First-principles data

We ran PBEsol + Boltzmann transport with a constant mean free path on hexagonal BaCuBi [P63/mmc] (r²SCAN geometry) (remark: the same calculation in r2SCAN missed its lab check; without dispersion, so weakly bound layers or chains may lie too far apart; its Fermi surface is small, so slight doping could change this greatly; it has a gap, or nearly one, in some functional, so may be no metal; so anisotropic that a polycrystal's value can lie far from the mean) and found that its low-field Hall coefficient R_0 for H ∥ a at T = 295 K is -103 ×10⁻¹⁰ m³/C, its ordinary weak-field Hall coefficient at 295 K with the field along the c axis (negative for electron-like carriers) is 19.5 ×10⁻¹⁰ m³/C and its 295 K ordinary Hall coeff. (low field, avg. over directions, − for electrons, + for holes) is -62.0 ×10⁻¹⁰ m³/C. We ran PBEsol + Boltzmann transport with a constant relaxation time on tetragonal Sc3Rh5B2 [P4/mbm] (r²SCAN geometry) (remark: the same calculation in r2SCAN missed its lab check on Hall coefficients for a constant mean free path; so anisotropic that a polycrystal's value can lie far from the mean) and found that its low-field Hall coefficient R_0 for H ∥ a at T = 295 K is 4.19 ×10⁻¹⁰ m³/C, its ordinary weak-field Hall coefficient at 295 K with the field along the c axis (negative for electron-like carriers) is 19.5 ×10⁻¹⁰ m³/C and its 295 K ordinary Hall coeff. (low field, avg. over directions, − for electrons, + for holes) is 9.30 ×10⁻¹⁰ m³/C. When Ba5Al5Pb [P-6m2] (r2SCAN structure) is calculated with r²SCAN + Boltzmann transport with a constant relaxation time (remark: this method missed its lab check on Hall coefficients for a constant mean free path), the low-field Hall coefficient R_0 for H ∥ a at T = 295 K is 8.99 ×10⁻¹⁰ m³/C, the ordinary weak-field Hall coefficient at 295 K with the field along the c axis (negative for electron-like carriers) is -13.7 ×10⁻¹⁰ m³/C and the 295 K ordinary Hall coeff. (low field, avg. over directions, − for electrons, + for holes) is 1.44 ×10⁻¹⁰ m³/C. We ran r²SCAN+SOC + Boltzmann transport with a constant mean free path on alpha-ZrSi (structure optimized with r2SCAN, axes chosen so that a > c > b) (remark: the same calculation in r2SCAN missed its lab check; a component's sign depends on the scattering that is assumed) and found that its low-field Hall coefficient R_0 for H ∥ a at T = 295 K is -7.82 ×10⁻¹⁰ m³/C, its 295 K ordinary Hall coeff. (low field, B along b, − for electrons, + for holes) is -21.5 ×10⁻¹⁰ m³/C, its ordinary weak-field Hall coefficient at 295 K with the field along the c axis (negative for electron-like carriers) is 0.608 ×10⁻¹⁰ m³/C and its 295 K ordinary Hall coeff. (low field, avg. over directions, − for electrons, + for holes) is -9.59 ×10⁻¹⁰ m³/C. When Hf4CuP [P4/mcc] (r2SCAN structure) is calculated with LAK + Boltzmann transport with a constant relaxation time (remark: the same calculation in r2SCAN missed its lab check on Hall coefficients for a constant mean free path), the low-field Hall coefficient R_0 for H ∥ a at T = 295 K is 2.05 ×10⁻¹⁰ m³/C, the ordinary weak-field Hall coefficient at 295 K with the field along the c axis (negative for electron-like carriers) is 3.71 ×10⁻¹⁰ m³/C and the 295 K ordinary Hall coeff. (low field, avg. over directions, − for electrons, + for holes) is 2.60 ×10⁻¹⁰ m³/C. When MAX-phase Nb2GaC (r²SCAN geometry) is calculated with HSE06 + Boltzmann transport with a constant mean free path (remark: the same calculation in r2SCAN missed its lab check; a component's sign depends on the scattering that is assumed; so anisotropic that a polycrystal's value can lie far from the mean), the low-field Hall coefficient R_0 for H ∥ a at T = 295 K is -1.21 ×10⁻¹⁰ m³/C, the ordinary weak-field Hall coefficient at 295 K with the field along the c axis (negative for electron-like carriers) is 1.25 ×10⁻¹⁰ m³/C and the 295 K ordinary Hall coeff. (low field, avg. over directions, − for electrons, + for holes) is -0.392 ×10⁻¹⁰ m³/C. When hexagonal CaCu5 [P6/mmm] (r²SCAN geometry) is calculated with r²SCAN + Boltzmann transport with a constant mean free path (remark: this method missed its lab check), the low-field Hall coefficient R_0 for H ∥ a at T = 295 K is -0.970 ×10⁻¹⁰ m³/C, the ordinary weak-field Hall coefficient at 295 K with the field along the c axis (negative for electron-like carriers) is -2.48 ×10⁻¹⁰ m³/C and the 295 K ordinary Hall coeff. (low field, avg. over directions, − for electrons, + for holes) is -1.47 ×10⁻¹⁰ m³/C. When C15 LuNi2 (r²SCAN geometry) is calculated with r²SCAN + Boltzmann transport with a constant relaxation time (remark: this method missed its lab check on Hall coefficients for a constant mean free path), the ordinary Hall coefficient for ω_cτ ≪ 1 at 295 K (R_H < 0 for electrons) is 2.90 ×10⁻¹⁰ m³/C. We ran HSE06 + Boltzmann transport with a constant relaxation time on tetragonal SrAu2Ge2 [I4/mmm] (r²SCAN geometry) (remark: the same calculation in r2SCAN missed its lab check on Hall coefficients for a constant mean free path) and found that its low-field Hall coefficient R_0 for H ∥ a at T = 295 K is 1.86 ×10⁻¹⁰ m³/C, its ordinary weak-field Hall coefficient at 295 K with the field along the c axis (negative for electron-like carriers) is -0.668 ×10⁻¹⁰ m³/C and its 295 K ordinary Hall coeff. (low field, avg. over directions, − for electrons, + for holes) is 1.02 ×10⁻¹⁰ m³/C. When monoclinic MoAs2 [C2/m] (structure optimized with r2SCAN, axes chosen so that a > c > b) is calculated with r²SCAN + Boltzmann transport with a constant mean free path (remark: this method missed its lab check; a component's sign depends on the scattering that is assumed; the bands' parts of the mean Hall coefficient nearly cancel, so unequal scattering could change even its sign; so anisotropic that a polycrystal's value can lie far from the mean), the 295 K ordinary Hall coeff. (low field, avg. over directions, − for electrons, + for holes) is -2.37 ×10⁻¹⁰ m³/C. We ran r²SCAN+SOC + Boltzmann transport with a constant mean free path on hexagonal Zr3O [P6322] (r²SCAN geometry) (remark: the same calculation in r2SCAN missed its lab check; a component's sign depends on the scattering that is assumed; so anisotropic that a polycrystal's value can lie far from the mean) and found that its low-field Hall coefficient R_0 for H ∥ a at T = 295 K is -2.33 ×10⁻¹⁰ m³/C, its ordinary weak-field Hall coefficient at 295 K with the field along the c axis (negative for electron-like carriers) is 10.7 ×10⁻¹⁰ m³/C and its 295 K ordinary Hall coeff. (low field, avg. over directions, − for electrons, + for holes) is 2.02 ×10⁻¹⁰ m³/C. We ran PBEsol + Boltzmann transport with a constant mean free path on CaRhIn4 [Pmma] (r2SCAN structure, axes b < c < a) (remark: the same calculation in r2SCAN missed its lab check) and found that its low-field Hall coefficient R_0 for H ∥ a at T = 295 K is 7.25 ×10⁻¹⁰ m³/C, its 295 K ordinary Hall coeff. (low field, B along b, − for electrons, + for holes) is 4.77 ×10⁻¹⁰ m³/C, its ordinary weak-field Hall coefficient at 295 K with the field along the c axis (negative for electron-like carriers) is 9.77 ×10⁻¹⁰ m³/C and its 295 K ordinary Hall coeff. (low field, avg. over directions, − for electrons, + for holes) is 7.26 ×10⁻¹⁰ m³/C. When NbPdSi [Pnma] (r2SCAN structure, axes b < a < c) is calculated with HSE06 + Boltzmann transport with a constant mean free path (remark: the same calculation in r2SCAN missed its lab check), the low-field Hall coefficient R_0 for H ∥ a at T = 295 K is -3.60 ×10⁻¹⁰ m³/C, the 295 K ordinary Hall coeff. (low field, B along b, − for electrons, + for holes) is -4.38 ×10⁻¹⁰ m³/C, the ordinary weak-field Hall coefficient at 295 K with the field along the c axis (negative for electron-like carriers) is -2.08 ×10⁻¹⁰ m³/C and the 295 K ordinary Hall coeff. (low field, avg. over directions, − for electrons, + for holes) is -3.35 ×10⁻¹⁰ m³/C. When monoclinic WAs2 [C2/m] (structure optimized with r2SCAN, axes chosen so that a > c > b) is calculated with r²SCAN+SOC + Boltzmann transport with a constant mean free path (remark: the same calculation in r2SCAN missed its lab check; a component's sign depends on the scattering that is assumed; so anisotropic that a polycrystal's value can lie far from the mean), the 295 K ordinary Hall coeff. (low field, avg. over directions, − for electrons, + for holes) is -1.05 ×10⁻¹⁰ m³/C. We ran HSE06 + Boltzmann transport with a constant mean free path on hcp Hf [P63/mmc] (r2SCAN structure) (remark: the same calculation in r2SCAN missed its lab check) and found that its low-field Hall coefficient R_0 for H ∥ a at T = 295 K is -2.38 ×10⁻¹⁰ m³/C, its ordinary weak-field Hall coefficient at 295 K with the field along the c axis (negative for electron-like carriers) is -0.321 ×10⁻¹⁰ m³/C and its 295 K ordinary Hall coeff. (low field, avg. over directions, − for electrons, + for holes) is -1.69 ×10⁻¹⁰ m³/C. We ran r²SCAN + Boltzmann transport with a constant mean free path on cubic Cs2AgAuCl6 [Fm-3m] (r²SCAN geometry) (remark: this method missed its lab check; without dispersion, so weakly bound layers or chains may lie too far apart; the mean Hall coefficient's sign depends on the scattering that is assumed) and found that its ordinary Hall coefficient for ω_cτ ≪ 1 at 295 K (R_H < 0 for electrons) is -4.81 ×10⁻¹⁰ m³/C. When tetragonal SnP [I4mm] (r²SCAN geometry) is calculated with r²SCAN+SOC + Boltzmann transport with a constant relaxation time (remark: the same calculation in r2SCAN missed its lab check on Hall coefficients for a constant mean free path; so anisotropic that a polycrystal's value can lie far from the mean), the low-field Hall coefficient R_0 for H ∥ a at T = 295 K is -3.30 ×10⁻¹⁰ m³/C, the ordinary weak-field Hall coefficient at 295 K with the field along the c axis (negative for electron-like carriers) is -2.22 ×10⁻¹⁰ m³/C and the 295 K ordinary Hall coeff. (low field, avg. over directions, − for electrons, + for holes) is -2.94 ×10⁻¹⁰ m³/C. When cubic BaRu4Sb12 [Im-3] (r²SCAN geometry) is calculated with HSE06 + Boltzmann transport with a constant relaxation time (remark: the same calculation in r2SCAN missed its lab check on Hall coefficients for a constant mean free path; the mean Hall coefficient's sign depends on the scattering that is assumed), the ordinary Hall coefficient for ω_cτ ≪ 1 at 295 K (R_H < 0 for electrons) is -6.97 ×10⁻¹⁰ m³/C. When L21 ScPd2In is calculated with RPBE + Boltzmann transport with electron-phonon scattering (remark: the same calculation in r2SCAN missed its lab check on Hall coefficients for a constant mean free path; the lattice has imaginary phonons at 295 K in one or more functionals), the ordinary Hall coefficient for ω_cτ ≪ 1 at 295 K (R_H < 0 for electrons) is 0.416 ×10⁻¹⁰ m³/C and the μ_Hall (T = 295 K, e-ph scattering only) is 2.3 cm² V⁻¹ s⁻¹. We ran LAK + Boltzmann transport with a constant relaxation time on hexagonal Zr2InN [P63/mmc] (r²SCAN geometry) (remark: the same calculation in r2SCAN missed its lab check on Hall coefficients for a constant mean free path) and found that its low-field Hall coefficient R_0 for H ∥ a at T = 295 K is -5.17 ×10⁻¹⁰ m³/C, its ordinary weak-field Hall coefficient at 295 K with the field along the c axis (negative for electron-like carriers) is -4.22 ×10⁻¹⁰ m³/C and its 295 K ordinary Hall coeff. (low field, avg. over directions, − for electrons, + for holes) is -4.85 ×10⁻¹⁰ m³/C. When CsCl-type LaZn [Pm-3m] (r2SCAN structure) is calculated with LAK + Boltzmann transport with a constant relaxation time (remark: the same calculation in r2SCAN missed its lab check on Hall coefficients for a constant mean free path; the lattice has imaginary phonons at 295 K in one or more functionals), the ordinary Hall coefficient for ω_cτ ≪ 1 at 295 K (R_H < 0 for electrons) is -2.63 ×10⁻¹⁰ m³/C. When nickeline (NiAs) (r²SCAN geometry) is calculated with r²SCAN + Boltzmann transport with a constant mean free path (remark: this method missed its lab check; the lattice has imaginary phonons at 295 K in one or more functionals; the mean Hall coefficient's sign depends on the scattering that is assumed; the bands' parts of the mean Hall coefficient nearly cancel, so unequal scattering could change even its sign), the low-field Hall coefficient R_0 for H ∥ a at T = 295 K is 0.136 ×10⁻¹⁰ m³/C, the ordinary weak-field Hall coefficient at 295 K with the field along the c axis (negative for electron-like carriers) is -1.38 ×10⁻¹⁰ m³/C and the 295 K ordinary Hall coeff. (low field, avg. over directions, − for electrons, + for holes) is -0.371 ×10⁻¹⁰ m³/C. When hexagonal Pt2B [P63/mmc] (r²SCAN geometry) is calculated with HSE06 + Boltzmann transport with a constant mean free path (remark: the same calculation in r2SCAN missed its lab check; the lattice has imaginary phonons at 295 K in one or more functionals), the low-field Hall coefficient R_0 for H ∥ a at T = 295 K is 1.14 ×10⁻¹⁰ m³/C, the ordinary weak-field Hall coefficient at 295 K with the field along the c axis (negative for electron-like carriers) is 1.11 ×10⁻¹⁰ m³/C and the 295 K ordinary Hall coeff. (low field, avg. over directions, − for electrons, + for holes) is 1.13 ×10⁻¹⁰ m³/C. We ran LAK + Boltzmann transport with a constant relaxation time on perovskite CaNiH3 (r²SCAN geometry) (remark: the same calculation in r2SCAN missed its lab check on Hall coefficients for a constant mean free path) and found that its ordinary Hall coefficient for ω_cτ ≪ 1 at 295 K (R_H < 0 for electrons) is 1.64 ×10⁻¹⁰ m³/C. When orthorhombic VCoB3 [Cmcm] (r²SCAN meta-GGA geometry, axes labelled b, a, c from longest to shortest) is calculated with HSE06 + Boltzmann transport with a constant mean free path (remark: the same calculation in r2SCAN missed its lab check; the mean Hall coefficient's sign depends on the scattering that is assumed; so anisotropic that a polycrystal's value can lie far from the mean), the low-field Hall coefficient R_0 for H ∥ a at T = 295 K is -0.085 ×10⁻¹⁰ m³/C, the 295 K ordinary Hall coeff. (low field, B along b, − for electrons, + for holes) is -1.54 ×10⁻¹⁰ m³/C, the ordinary weak-field Hall coefficient at 295 K with the field along the c axis (negative for electron-like carriers) is 2.13 ×10⁻¹⁰ m³/C and the 295 K ordinary Hall coeff. (low field, avg. over directions, − for electrons, + for holes) is 0.170 ×10⁻¹⁰ m³/C. We ran HSE06 + Boltzmann transport with a constant relaxation time on Ta2Se3 [P21/m] (r2SCAN structure, axes b < a < c) (remark: the same calculation in r2SCAN missed its lab check on Hall coefficients for a constant mean free path; a component's sign depends on the scattering that is assumed; so anisotropic that a polycrystal's value can lie far from the mean) and found that its 295 K ordinary Hall coeff. (low field, avg. over directions, − for electrons, + for holes) is 3.25 ×10⁻¹⁰ m³/C. When AlB2-type YB2 [P6/mmm] (r2SCAN structure) is calculated with r²SCAN + Boltzmann transport with a constant relaxation time (remark: this method missed its lab check on Hall coefficients for a constant mean free path; the mean Hall coefficient's sign depends on the scattering that is assumed), the low-field Hall coefficient R_0 for H ∥ a at T = 295 K is 1.56 ×10⁻¹⁰ m³/C, the ordinary weak-field Hall coefficient at 295 K with the field along the c axis (negative for electron-like carriers) is -0.332 ×10⁻¹⁰ m³/C and the 295 K ordinary Hall coeff. (low field, avg. over directions, − for electrons, + for holes) is 0.933 ×10⁻¹⁰ m³/C. When orthorhombic LaSn2 [Cmmm] (r²SCAN meta-GGA geometry, axes labelled b, c, a from longest to shortest) is calculated with r²SCAN + Boltzmann transport with a constant mean free path (remark: this method missed its lab check), the low-field Hall coefficient R_0 for H ∥ a at T = 295 K is 8.07 ×10⁻¹⁰ m³/C, the 295 K ordinary Hall coeff. (low field, B along b, − for electrons, + for holes) is -4.19 ×10⁻¹⁰ m³/C, the ordinary weak-field Hall coefficient at 295 K with the field along the c axis (negative for electron-like carriers) is 1.99 ×10⁻¹⁰ m³/C and the 295 K ordinary Hall coeff. (low field, avg. over directions, − for electrons, + for holes) is 1.96 ×10⁻¹⁰ m³/C. When trigonal Mg3Au [P-3c1] (r²SCAN geometry) is calculated with LAK + Boltzmann transport with a constant mean free path (remark: the same calculation in r2SCAN missed its lab check; a component's sign depends on the scattering that is assumed), the low-field Hall coefficient R_0 for H ∥ a at T = 295 K is 1.03 ×10⁻¹⁰ m³/C, the ordinary weak-field Hall coefficient at 295 K with the field along the c axis (negative for electron-like carriers) is -1.54 ×10⁻¹⁰ m³/C and the 295 K ordinary Hall coeff. (low field, avg. over directions, − for electrons, + for holes) is 0.177 ×10⁻¹⁰ m³/C. We ran r²SCAN+SOC + Boltzmann transport with a constant relaxation time on half-Heusler MgNiBi (r²SCAN geometry) (remark: the same calculation in r2SCAN missed its lab check on Hall coefficients for a constant mean free path) and found that its ordinary Hall coefficient for ω_cτ ≪ 1 at 295 K (R_H < 0 for electrons) is 1.40 ×10⁻¹⁰ m³/C. We ran LAK + Boltzmann transport with a constant relaxation time on shandite-type Rh3Pb2Se2 (r²SCAN geometry) (remark: the same calculation in r2SCAN missed its lab check on Hall coefficients for a constant mean free path; the mean Hall coefficient's sign depends on the scattering that is assumed) and found that its low-field Hall coefficient R_0 for H ∥ a at T = 295 K is 8.35 ×10⁻¹⁰ m³/C, its ordinary weak-field Hall coefficient at 295 K with the field along the c axis (negative for electron-like carriers) is 8.44 ×10⁻¹⁰ m³/C and its 295 K ordinary Hall coeff. (low field, avg. over directions, − for electrons, + for holes) is 8.38 ×10⁻¹⁰ m³/C. We ran r²SCAN+SOC + Boltzmann transport with a constant relaxation time on famatinite-type Cu3SbSe4 (r²SCAN geometry) (remark: the same calculation in r2SCAN missed its lab check on Hall coefficients for a constant mean free path) and found that its low-field Hall coefficient R_0 for H ∥ a at T = 295 K is 0.925 ×10⁻¹⁰ m³/C, its ordinary weak-field Hall coefficient at 295 K with the field along the c axis (negative for electron-like carriers) is -14.7 ×10⁻¹⁰ m³/C and its 295 K ordinary Hall coeff. (low field, avg. over directions, − for electrons, + for holes) is -4.28 ×10⁻¹⁰ m³/C.